V2NiCu [P4/mmm], (110) surface, 3.5 Å film by r2SCAN+rVV10 -> electron work function 4.23 eV
SrAg2GaSn [Imm2], (010) surface, 9.0 Å film by r2SCAN -> electron work function 3.64 eV
Hf3TaNi2 [Fmm2], (110) surface, 6.6 Å film by r2SCAN+rVV10 -> electron work function 3.96 eV
lead(II) telluride (PbTe), (11-20)-oriented slab, ~11 Å thick by PBEsol -> electron work function 4.33 eV
Ru2IrCo4 [R3m], (11-20) surface, 5.2 Å film by vdW-DF-C09 -> electron work function 4.44 eV
HfCoPt2 [I4/mmm], (100) surface, 3.9 Å film by r2SCAN -> electron work function 4.52 eV
rhombohedral Bi2Sb2Te3(11-20) surface [R-3m, rhombohedral], 6.6 Å thick by LDA -> electron work function 4.68 eV
PrAgSb2 [P4/nmm], (100) surface, 4.3 Å film by optB86b-vdW+U+SOC -> electron work function 4.13 eV